[DFT (PBEsol)] titanium (Ti) in P63/mmc, substitutional Ta on the Ti site at a prismatic ⟨a⟩ edge dislocation, Burgers vector 1/3⟨11-20⟩, line along [0001], glide plane (1-100), one defect per 9.2 Å of line: nearest-neighbor distance of Ta at the dislocation core = 2.64 Å, Löwdin charge on Ta at the dislocation core = -0.29 e, distance from the dislocation core center to the most stable site = 3.9 Å, percentage excess in Voronoi volume at its preferred site in the pristine core = -1.6 %